First-principles data

vdW-DF-cx run on rutile CrO2 finished: density of states within about 0.2 eV of the Fermi energy = 0.244 states/eV per atom, degree of spin polarisation around E_F = 100 %, highest spin magnetic moment among all atomic sites = 2.023 μB